1. cubic ZnTe (space group #216), Sc_{Zn}, 1 in every 16 substituted: DFT-r2SCAN net μ_spin per cell 0.925 μB, largest on-site spin moment 0.567 μB
2. rhombohedral NaGdS2 (space group #166), neutral Na_{i}, cell size N_atoms = 28: DFT-PBEsol (remark: doubtful) net μ_spin per cell 48.71 μB, largest on-site spin moment 6.727 μB
3. monoclinic NaYPO4F (space group #12), Hf_{Y}, 1 in every 4 substituted: r2SCAN+D3(BJ) net μ_spin per cell 1 μB
4. tetragonal Tl2SeBr6 (space group #87), neutral Se_{Br} (site 1 of 2), cell size N_atoms = 36: vdW-DF2 net μ_spin per cell 1.002 μB, largest on-site spin moment 0.393 μB
5. YIrZn4 (space group F-43m), neutral Ir vacancy, 24-atom cell: DFT-HSE06 (remark: doubtful) net μ_spin per cell 0.250 μB, largest on-site spin moment 0.019 μB
6. orthorhombic Ta2O5 (space group #65), Te_{Ta}, Te doping level: 12.5%: DFT-PBEsol (remark: doubtful) net μ_spin per cell 0.333 μB, largest on-site spin moment 0.052 μB
7. Cu2SnCl6 (space group R3), Pb substituting for Cu (site 2 of 2), 1 in 8: r2SCAN+D3(BJ) net μ_spin per cell 1 μB, largest on-site spin moment 0.208 μB
8. pyrite-type PbO2 (space group Pa-3), Co substituting for Pb, 1 in 8: DFT-PBEsol (remark: doubtful: the moment doesn't fit the electron count, so bands are partly filled on this k-mesh) net μ_spin per cell 1.237 μB, largest on-site spin moment 0.873 μB
9. CdHgTe2 (space group I-42d), Pb substituting for Cd, 1 in 8: r2SCAN+rVV10 net μ_spin per cell 0.000 μB, largest on-site spin moment 0.000 μB
10. Ni3Se4O10Cl2 (space group C2/m), Fe substituting for Ni (site 1 of 2), 11.1% Fe: AM05+U (remark: not the ground state) net μ_spin per cell 20 μB, largest on-site spin moment 3.753 μB
11. monoclinic Zn3Mo2O9 (space group #11), Pb_{Mo} (site 2 of 2), 1 in every 4 substituted: MS1 net μ_spin per cell 2 μB, largest on-site spin moment 0.743 μB
12. VPtSe4, W_{V} in a sheet, 1 in every 6 substituted: WC net μ_spin per cell 4.924 μB, largest on-site spin moment 1.303 μB
13. B3 BeTe, Pt_{Be}, 1 in every 16 substituted: PBEsol+U (remark: doubtful: the moment doesn't fit the electron count, so bands are partly filled on this k-mesh) net μ_spin per cell 0.885 μB, largest on-site spin moment 0.312 μB
14. MgHfTi2O7 (space group C2), Cl substituting for O (site 1 of 4), 1 in 21: DFT-r2SCAN net μ_spin per cell 1 μB, largest on-site spin moment 0.537 μB
15. trigonal GaAl5N4P2 (space group #156), neutral v_{N} (site 1 of 4), cell size N_atoms = 36: DFT-PBEsol (remark: doubtful) net μ_spin per cell 0.176 μB, largest on-site spin moment 0.007 μB
16. Mg3Cd4S6Se (space group Cm), neutral Cd vacancy (site 4 of 4), 28-atom cell: DFT-r2SCAN net μ_spin per cell 2 μB, largest on-site spin moment 0.437 μB